Computed values

[DD-r2SCAN] 4H-SiC, Vac_Si-H_i, in its lowest form at each charge (remark: not checked against measurements): lowest principal value of the elastic dipole (positive if it expands the crystal) (charge -2, Fermi level at the valence band top) = 1.0 eV, middle principal value of the elastic dipole (positive if it expands the crystal) (charge -2, Fermi level at the valence band top) = 4.0 eV, highest principal value of the elastic dipole (positive if it expands the crystal) (charge -2, Fermi level at the valence band top) = 12.8 eV
[DD-r2SCAN] zinc-blende CdTe (space group F-43m), interstitial Te, net spin 0 μB at charge +2 and 1 μB at charge +1 (remark: the same atoms are lower as another defect; from an extrapolated curve; such values missed their lab check): relaxation energy (charge +2, from the geometry of charge +1) = 1.09 eV
[rev-vdW-DF2] reaction H2O* + O* → 2 OH* on Ru/Si-terminated CsCl-type RuSi(110) precovered with 14.4 Si per nm², 0.97 nm² cell (remark: not checked against measurements; the surface itself rearranges; an adsorbed state may be short-lived): reaction energy (each species adsorbed separately) = -0.29 eV
[r2SCAN ΔSCF on r2SCAN+rVV10 geometries] hydroxylated β-Ga2O3(010) surface with 5.8 terminal and 5.8 bridging OH groups per nm², O atom (in C5H7O2; bonded to C, and to Ga of the surface; accepting an H bond from O) of reacted acetylacetone (enol) (split into C5H7O2 (on Ga) and H (on O)), coverage 0.73 per nm² (remark: its lab check passed, but had no case like this; other products may be lower): core-level O 1s binding energy (from the vacuum level of the adsorbate-free surface, calibrated to one measured line) = 536.61 eV, core-level O 1s binding-energy shift (relative to the substrate's own line) = 0.87 eV, initial-state part of the O 1s shift (relative to the substrate's own line) = 0.39 eV, final-state (screening) part of the O 1s shift (relative to the substrate's own line) = 0.48 eV
[RPBE//rev-vdW-DF2] reaction Ru(dmbd)(CO)3* → Ru(dmbd)(CO)2* + CO* on Al-terminated RuAl(100) precovered with 1.9 CH3CH(CH2)CH3 per nm², 1.61 nm² cell, dmbd: 2,3-dimethylbutadiene (remark: the saddle has no imaginary mode on a rigid slab; any barrier to entering the layer is left out): energy of the transition state relative to the gas-phase reactant = 1.16 eV
[r2SCAN+rVV10] EtOH adsorbed on α-quartz SiO2(0001) with 9.7 F per nm², coverage 0.70 per nm², intact: net Bader charge on the adsorbate = 0.05 e, vacuum level shift on adsorption = -0.78 eV
[rev-vdW-DF2//r2SCAN+rVV10] initially clean Nb(110) after adsorption of 19.6 F atoms per nm², 0.92 nm² cell (remark: a rebuilt layer, which a real surface needn't reach; r2SCAN+rVV10 missed its lab check on level shifts): work function = 5.89 eV, change in work function from the unmodified surface = 1.17 eV
[r2SCAN+rVV10] P21/c monoclinic phase of HfO2 with Ba dopants on 3.12% of cation sites and Ta co-dopants on 6.25%, stress-free, one quasi-random Hf29Ta2BaO64 cell: density = 10.074 g/cm³, effective polar phonon frequency = 333 cm-1
[rev-vdW-DF2] Pt(PF3)4/O3 process for Pt, Pt(PF3)4(g) + 4 O3(g) → Pt(s) + 4 POF3(g) + 4 O2(g) (remark: this method missed its lab check, putting depositions too far uphill): electronic reaction energy = -14.67 eV, reaction free energy with each gas at 1 bar (200 °C) = -16.55 eV, reaction free energy with each gas at 1 bar (300 °C) = -16.95 eV, reaction free energy with each gas at 1 bar (400 °C) = -17.32 eV
[harmonic transition-state theory on rev-vdW-DF2] elementary step MoOF4* → MoF4* + O* on CH3-covered Mo(110) with 7.1 preadsorbed CH3 per nm², 1.12 nm² cell (remark: this method missed its lab check on clean surfaces' barriers; the layer rearranges into a higher form than its reference, and a lower one may exist; any barrier to entering the layer is left out; may be too fast, as any rise to the separated fragments isn't counted): log10 of the reaction probability per collision from the gas (300 °C, if the layer doesn't block it) = 0.0
[hybrid DFT (HSE06)] wurtzite GaN, Ca_Ga-Vac_N, charge +1, spin 1/2, about Cs symmetry, nucleus: Ga with 4 N at 1.92 to 1.98 Å, 3.02 Å from the atom with the most spin, mean of 2 alike (remark: rough, as it's sensitive to the k-mesh; the isotropic part lacks core polarization): principal ⁶⁹Ga hyperfine value (smallest in size) = 21.6 MHz, principal ⁶⁹Ga hyperfine value (middle in size) = 22.0 MHz, principal ⁶⁹Ga hyperfine value (largest in size) = 27.6 MHz
[r2SCAN+rVV10] polar o-phase (Pca21) Hf0.5Zr0.5O2(001) with RuAl(110) top and bottom contacts shorted together, 8 cation planes thick, ordered alloy, CsCl-type RuAl strained to fit the film, abrupt single-domain model, polarization counted from cubic fluorite, with 1/2 O removed for each outermost cation at its top interface, polarized toward the top interface, at the interface that the polarization points toward (remark: not checked against measurements; the film reconstructed here): areal density of contacts from the film's O to the electrode's Al = 1.3 per nm², shortest length of contacts from the film's O to the electrode's Al = 1.90 Å, mean length of contacts from the film's O to the electrode's Al = 1.90 Å, areal density of contacts from the film's O to the electrode's Ru = 2.5 per nm², shortest length of contacts from the film's O to the electrode's Ru = 2.38 Å, mean length of contacts from the film's O to the electrode's Ru = 2.45 Å
[r2SCAN+rVV10] otherwise H-covered Si(001)-2×1, reaction SnH3* + H* → SnH2* + H2(g) (elimination from an adsorbed fragment; the group's H leaves with the other site's H) at the two atoms of one dimer (Si-SnH3 and Si-H), 2.36 nm² cell (remark: not checked against measurements): activation barrier = 2.08 eV, overall barrier (largest rise from any state to a later one, desorption included) = 2.08 eV
[hybrid DFT (HSE06)] tetragonal Al2SbAs (space group #115), vanadium-for-Al substitution, an ordered alloy: distance from the V atom to its nearest neighbour, As (charge 0) = 2.51 Å, displacement of the V atom from the lattice site (charge 0) = 0.10 Å, distance from the V atom to its nearest neighbour, As (charge -1) = 2.54 Å, displacement of the V atom from the lattice site (charge -1) = 0.27 Å
[DFT (r2SCAN)] non-crystalline InGaZnO4 formed by cooling at 270 kelvin per picosecond, Zn atom (bonded to 4 O; 3.86 Å from the defect) at two interstitial H from a split H2 (charge 0; as one H on metal and a hydroxyl; the metals nearest to either H are Zn at 1.7 Å, In at 2.1 Å, Zn at 2.5 Å, Zn at 2.5 Å and In at 2.7 Å) (remark: such values missed their lab check; a learned potential made the glass): quadrupole coupling C_Q of ⁶⁷Zn = -25.4 MHz, field-gradient asymmetry η = 0.76
[DFT (r2SCAN)] amorphous InGaZnO_x (In/Ga/Zn molar ratio 1/2/1), O atom (bonded to 2 In, 1 Ga and 1 Zn; 2.79 Å from the defect) at an O vacancy holding one H (charge -1; as H on metal; the missing O was bonded to 2 In and 1 Ga; nearest metals Zn at 1.6 Å, Ga at 1.7 Å, In at 2.3 Å, In at 2.5 Å and In at 3.7 Å) (remark: not checked against measurements; a learned potential made the glass; metals trap two of the electrons, and in HSE06 such forms are almost never as stable as charge +1; without the cell's charged background, about 0.2 eV higher per unit of positive charge; with the core hole its sign may differ): initial-state O 1s binding-energy shift (relative to its element's mean in the defect-free film) = -0.49 eV, initial-state O 1s binding-energy shift (relative to the same atom without the defect) = -0.04 eV
[rev-vdW-DF2//r2SCAN+rVV10] bare zinc-blende ZnS(110), etch step *ZnCl + HCl(g) → *ZnCl-Cl + H (on 1 S) (HCl splitting its H-Cl bond; once the site has reacted with 1 HCl), 1.22 nm² cell (remark: not checked against measurements; a barrierless path may exist; a higher saddle may lie on the way; the saddle covers only a later part of the step): activation barrier (from the adsorbed state) = 0.38 eV, transition-state energy (relative to the separated reactants) = -0.21 eV
[ωB97M-V//r2SCAN+rVV10] non-crystalline HfF4, reaction HfH3* + F* + SiH4(g) → HfH4* + SiH3F(g) at a top Hf atom (originally bonded to 6 F), 1.39 nm² cell (remark: not checked against measurements; includes a rearrangement of the surface; one site of one small amorphous model): reaction energy of the ligand's uptake = 0.99 eV
[DFT (r2SCAN)] initially bare Ge(100), with buckled dimers (p(2×2)), then modified (added O: 1.6 per nm²), recoil ejection of GeO from the surface, kick along the outward normal to the group GeO as a whole with ligands that it shared with its neighbours, which has 3 Ge-Ge, 1 Ge-O and 1 O-Ge bonds to the surface and whose Ge lies 0.82 Å below the highest atom, 1.28 nm² cell at 0 K (remark: Bader's method divides the host's own bonds unreliably): Bader charge of the kicked Ge (before the kick) = 0.91 e, mean Bader charge of the Ge bonded to it (before the kick) = 0.33 e
[rev-vdW-DF2] Hf(CH3O)(MeCp) adsorbed on Hf/N-terminated HfN(100): net Bader charge on the adsorbate = -0.19 e, work function change on adsorption (one adsorbate per 1.03 nm²) = -0.06 eV, highest harmonic wavenumber of the adsorbate = 3144 cm-1
[r2SCAN on r2SCAN+rVV10 geometries] monoclinic HfO2(001) hydroxylated to 7.6 bridged OH groups/nm², adsorbed product of the step O-Hf(NMe2)3* + H2O → O-Hf(NMe2)2(OH)* + HNMe2 (earlier: Hf(NMe2)4 binds at O-H and loses NMe2 as HNMe2), coverage 0.95 per nm² (remark: the product may have lower forms): shift of the vacuum level by the adsorbate (relative to the adsorbate-free surface) = -0.37 eV
[LAK with a full core hole on r2SCAN geometries] amorphous oxide of Ga and Zn in the atomic ratio 1:2, O atom (of a hydroxyl; neighbours Ga at 1.88 Å (which has 4 O), Zn at 1.99 Å (4 O); H at 0.989 Å; 0.99 Å from the defect) at interstitial H (charge +1; as a hydroxyl; nearest metals Ga at 2.4 Å, Zn at 2.4 Å, Zn at 2.4 Å, Zn at 2.7 Å and Zn at 2.9 Å), 1 eV broadening, energy scale calibrated to ZnO's measured peak (remark: such values missed their lab check; a learned potential made the glass; includes a lasting rearrangement of the glass): onset of the O K-edge absorption (where the cross-section reaches 0.25 Mb) = 533.95 eV, centroid of the O K-edge absorption (over 528 to 548 eV) = 539.71 eV, peak energy of the O K-edge absorption (the only peak) = 538.6 eV
[hybrid DFT (HSE06)] polar orthorhombic Hf0.5Zr0.5O2 (space group Pca2_1) with 3.12% of the cations replaced by Ba and 6.25% by Ta, stress-free, one quasi-random Zr15Hf14Ta2BaO64 cell (remark: not checked against measurements): calculated band gap (counting any defect levels) = 5.1 eV
[HSE06 on r2SCAN geometries] amorphous InGaZnO_x (In/Ga/Zn molar ratio 3/1/1), O atom (bonded to 4 In; 3.32 Å from the defect) at an O vacancy with one H 4.0 Å away (charge -1; as H on metal; the missing O was bonded to 2 In and 2 Zn; the metals nearest to the vacant site are Ga at 1.6 Å, In at 1.6 Å, Zn at 2.1 Å, Ga at 3.2 Å and Zn at 3.4 Å) (remark: such values missed their lab check; a learned potential made the glass; it may ionize in a larger cell; metals trap two of the electrons, and in HSE06 such forms are almost never as stable as charge +1): quadrupole coupling C_Q of ¹⁷O = -2.26 MHz
[rev-vdW-DF2] reaction Ru(dmpd)2* → Ru(CH3C(CH)CHC(CH2)CH3)(dmpd)* + H* on Ru(0001) precovered with 1.3 dmpd per nm², 1.59 nm² cell, dmpd: 2,4-dimethylpentadienyl: C-H distance in the transition state (breaking bond) = 1.54 Å, magnitude of the transition state's imaginary frequency (rigid slab) = 822 cm-1, net Bader charge on the adsorbate in the transition state = -0.42 e, zero-point correction to the forward barrier = -0.17 eV
[HSE06+D3(BJ)] selenium vacancy close to the a-Al2O3/ML-WSe2 interface, 1.5 Å into the monolayer WSe2 from interface 2, at a site bonded to 3 W, Fermi level at the VBM of monolayer WSe2, against trigonal Se (remark: one site in one model; not checked against measurements): formation energy (charge 0) = 3.63 eV, formation energy (charge -1) = 4.81 eV
[DFT (r2SCAN)] amorphous In-Ga-Zn oxide (In:Ga:Zn = 2:3:1), Ga atom (bonded to 5 O; 3.93 Å from the defect) (the higher in shift of 2 such) at an O vacancy holding one H (charge +1; as H on metal; the missing O was bonded to 2 Ga and 1 Zn; nearest metals Ga at 1.7 Å, Ga at 1.7 Å, Zn at 2.6 Å, Ga at 3.5 Å and Zn at 3.5 Å) (remark: not checked against measurements; a learned potential made the glass; includes a lasting rearrangement of the glass; without the cell's charged background, about 0.2 eV higher per unit of positive charge; with the core hole its sign may differ): initial-state Ga 1s binding-energy shift (relative to its element's mean in the defect-free film) = -0.22 eV, initial-state Ga 1s binding-energy shift (relative to the same atom without the defect) = 0.20 eV
[PBE0-D3(BJ)/SMD//B3LYP-D4] Sn-O bond scission by aqueous HF2⁻ in SnF3-OSi(OH)3 (a model cluster for Sn silicate), 3 further explicit waters, etchant at 1 mol/L, a path on which the metal first binds the new group (remark: this method missed its lab check; the change with temperature is unreliable; the metal has fewer neighbors than in many solids, so may react far more easily than its film; the metal may hold too few waters; ωB97M-V's barriers on metals are below measured ones; forms with a further bridge, which can be much lower, were left out): log10 of the Eyring rate per bond in s⁻¹ (80 °C, 1 mol/L of etchant) = 3.8
[ωB97M-V/SMD//B3LYP-D4 with 12 explicit outer waters and a learned potential's vibrations] aqueous conversion of [Cu(C6H5O3)(H2O)4]⁺ (octahedral, doublet, ligand bound by 1 carbonyl O and 1 phenolic O) to [Cu(C6H5O3)(H2O)3]⁺ (square pyramidal, doublet, ligand bound by 1 carbonyl O and 1 phenolic O), balanced by liquid water; ligand, in any protonation state: maltolate (remark: not checked against measurements; unsure by about 10 kJ/mol): standard Gibbs energy change at 25 °C = 12.0 kJ/mol
[PBEsol ΔSCF on r2SCAN+rVV10 geometries] monoclinic ZrO2(-111) hydroxylated to 4.5 bridged OH groups/nm², surface Zr atom (bonded to 6 O, and to N of the adsorbate; 1.5 Å below the adsorbate-free surface's top heavy atom) beside intact adsorbed trisilylamine, coverage 0.75 per nm² (remark: its lab check passed, but had no case like this; its calibration, in a metal, may not carry over; less sure for a transition metal in a compound): core-level Zr 3d5/2 binding energy (from the vacuum level of the adsorbate-free surface, calibrated to one measured line) = 185.77 eV
[LAK ΔSCF on r2SCAN geometries] amorphous oxide of In and Zn in the atomic ratio 1:5, O atom (neighbours Zn at 1.95 Å (which has 4 O), Zn at 1.98 Å (4 O), In at 2.13 Å (5 O), In at 2.28 Å (5 O); 2.48 Å from the defect) at an O vacancy (charge 0; the missing O was bonded to 2 In and 2 Zn; nearest metals Zn at 1.7 Å, In at 1.9 Å, In at 2.3 Å, Zn at 2.3 Å and Zn at 2.9 Å) (remark: not checked against measurements; a learned potential made the glass; it may ionize in a larger cell): core-level O 1s binding-energy shift (relative to its element's mean in the defect-free film) = 0.14 eV
[rev-vdW-DF2] In monomer on monolayer MoTe2 (remark: the same calculation in r2SCAN+rVV10 missed its lab check on metal adatoms): adsorption energy from the free atom (negative if bound) = -1.183 eV